DFT results

formula  space group  system  method  remark  result
CuC₄N₂H₄Cl₂  C2/m  calculated at 300 K  r2SCAN+rVV10  -  monoisotopic lattice thermal conductivity 2.4 W/(m K); specific-heat-weighted anharmonic phonon linewidth in percent of frequency 2.5
RbLuO₂  R3̄m  Rb self-interstitial  r2SCAN with HSE06 band edges  -  ε(1+/0) − E_v 4.98 eV; E_c − ε(1+/0) 0.04 eV
Ba₂In  I4/mmm  -  r2SCAN  -  size of the In NMR quadrupolar coupling C_Q 96.1 MHz; highest NQR transition frequency for In 16.0 MHz
TiPtGa  P63/mmc  -  r2SCAN  -  θ_CW -6.5 K
Y₂IrAl₈  P4/mmm  recoil-free γ-ray resonance absorption by iridium-193  r2SCAN  -  quadrupole splitting (QS) at the Ir site 0.55 mm/s; V_zz(Ir) 3.54 ×10²¹ V/m²; EFG asymmetry parameter η at the Ir site 0.00
TaVIr2  P4/mmm  -  r2SCAN  -  V_zz(Ir) 6.63 ×10²¹ V/m²; EFG asymmetry parameter η at the Ir site 0.45; size of the Ir NMR quadrupolar coupling C_Q 131 MHz; highest NQR transition frequency for Ir 67.6 MHz
LaY₂MgC  P4/mmm  -  r2SCAN  -  EFG asymmetry parameter η at the Y site 0.05
SrCa₄Ir  Immm  recoil-free γ-ray resonance absorption by iridium-193  r2SCAN  -  quadrupole splitting (QS) at the Ir site -3.66 mm/s; V_zz(Ir) -23.1 ×10²¹ V/m²; EFG asymmetry parameter η at the Ir site 0.41
GaAl₂N₃  Cc  N self-interstitial  r2SCAN with HSE06 band edges  further charges may be stable  ε(3+/2+) − E_v 0.22 eV
Fe2Pt9Ag  P4/mmm  -  r2SCAN  -  V_zz(Fe) -0.13 ×10²¹ V/m²
β-Y2Si2O7  C2/m  interstitial O  HSE06  -  ε(2+/0) − E_v 1.51 eV; E_c − ε(2+/0) 5.09 eV; ε(0/2-) − E_v 2.75 eV; E_c − ε(0/2-) 3.84 eV
quartz (silicon dioxide)  P3₂21  vacant O site adjacent to a N atom occupying an O lattice site  r2SCAN  -  binding energy for (N_O–Va_O)[1-] formed from N_O[1-] + Va_O[0] (positive if bound) 0.15 eV
Sc2MgMn  P4/mmm  -  r2SCAN+SOC  -  magnetic anisotropy constant K -0.13 MJ/m³; magnetocrystalline anisotropy energy -0.071 meV per magnetic atom
Ba₃YIr₂O₉  P6₃/mmc  recoil-free γ-ray resonance absorption by iridium-193  r2SCAN  -  quadrupole splitting (QS) at the Ir site 4.92 mm/s; V_zz(Ir) 31.9 ×10²¹ V/m²; EFG asymmetry parameter η at the Ir site 0.00
Na₂Tl₂Se₃  C2/m  -  r2SCAN+rVV10 shifted to the HSE06 gap  -  589 nm refractive index 2.10
Lu₂Ni₃B₆  Cmmm  -  r2SCAN+SOC  -  magnetic anisotropy constant K 0.073 MJ/m³; magnetocrystalline anisotropy energy 0.051 meV per magnetic atom